Calculated properties

Tellurium-site selenium (SeTe) (3-fold site) in Sn$_2$Te$_3$ (#166) (1 in 21) was studied in PET-OMAD-S (machine-learned potential) (remark: doubtful: it includes the strain energy of another functional's geometry), where its substitution energy equals -0.25 eV. Within DFT (r2SCAN), a neutral Al vacancy (site 4 of 6) in RuCoCu2Al6 (P3m1) (40-atom cell) is found to have a mean outward shift of the defect site's first shell of neighbours of 0.000 Å and a largest shift of a host atom of 0.124 Å. HfSTe (#156) was studied in optB86b-vdW (remark: doubtful: it includes the strain energy of another functional's geometry), where its formation energy equals -1.27 eV/atom. Within PET-OMat-S (machine-learned potential), MgAs3P (Pc) is found to have a shear modulus (Hill average) of 27.31 GPa, a Young's modulus (Hill average) of 68.19 GPa, a highest zone-centre vibration of the computed cell of 360.7 cm⁻¹, an energy of mixing from MgP4 and MgAs4 in the P21/c structure of 22.85 meV/atom, a Poisson's ratio (Hill average) of 0.248 and a longitudinal speed of sound in a polycrystal of 4.492 km/s.